Computed values

crystal	space group	method	result
FeVTe3	P21/m	r²SCAN+rVV10	elastic constant (C46) -3.3 GPa
barium trimolybdate	No. 14	DFT (r2SCAN)	elastic constant (C44) 41.8 GPa; elastic constant (C55) 25.3 GPa; elastic constant (C66) 31.4 GPa; elastic constant (C15) -0.8 GPa; elastic constant (C25) -16.3 GPa; elastic constant (C35) -18.6 GPa